DFT results

orthorhombic bismuth selenoiodide (Pnma, No. 62) | HSE | theoretical widest DOS gap near the Fermi level EF: 2.264 eV | theoretical HOMO-LUMO gap: 2.264 eV; vs measured: optical gap = 1.3 eV (light polarised E parallel to c)
alpha-titanium(III) chloride (R-3, No. 148), nanosheet, 1-layer | r2SCAN+D3(BJ) (remark: doubtful: the reference from which the result counts may be unsound) | energy of cleavage: 0.1 J m⁻²
tetragonal Mg2SiGeAs4 (I-4, No. 82) | GGA-PBEsol | direction-averaged hole mass mh (harmonic mean): 0.197 m₀ | GH: 25.94 GPa | aggregate Young's modulus Y (VRH): 67.97 GPa | highest Γ-point phonon frequency of the simulation cell: 381.4 cm-1 | ΔE_mix vs. I-42d MgGeAs2 and I-42d MgSiAs2: -0.442 meV/atom | Poisson's ratio from the Hill-averaged bulk and shear moduli: 0.310
trigonal Ge5Si7 (P3m1, No. 156), P substitutional on Si (site 6 of 7), on 1 of 21 sublattice sites | revPBE (remark: doubtful: it includes the strain energy of another functional's geometry) | energy of substitution: 0.5 eV